Within PET-OMat-S (machine-learned potential), CoMn4Ti5 (P4/mmm) is found to have a bulk modulus B of 161 GPa. Within PBEsol, TiBiO3 (P63/mmc) (on the lattice of GdTiO3) is found to have a R(589 nm) of 10.21 %, a refractive index at a wavelength of 589 nm of 1.334, an absorption index k at 589 nm of 0.704, a refractive index at a wavelength of 193 nm of 2.114 and an absorption index k at 193 nm of 1.716. Cs2TlAlCl6 (Fm-3m) was studied in HSE06, where its Hill-averaged Poisson ratio equals 0.329, its polycrystalline P-wave velocity equals 2.851 km s⁻¹, its isotropic aggregate VS equals 1.441 km s⁻¹ and its Debye temperature from elastic constants equals 151.6 K. Within HSE06@PBE, a 2D slab of BiSbSe3 is found to have a calculated lowest direct bandgap of 1.491 eV. H4CoNBr3 (P63) was studied in PET-OMat-S (machine-learned potential), where its elastic stiffness coefficient c11 equals -50.65 GPa, its elastic stiffness coefficient c12 equals 109.6 GPa, its elastic stiffness coefficient c13 equals 5.77 GPa, its elastic stiffness coefficient c33 equals 34.95 GPa and its elastic stiffness coefficient c44 equals -27.26 GPa. Within ωB97X, C8H18N2Te4 (C2/m) is found to have a calculated lowest direct bandgap of 5.402 eV. Within PET-MAD-S 1.6 (machine-learned potential), RuZn7 (Fm-3m) (-2% uniaxial strain along [001]) is found to have an energy relative to the unstrained structure of 1.108 meV per atom and an axial stress under uniaxial loading (tensile positive) of -1.305 GPa. Within HSE06, VMoPtNi (Pmmm) is found to have a DOS within ~0.2 eV of EF of 0.445 states/eV per atom and a Fermi-surface average of vF of 6.233 10⁵ m/s.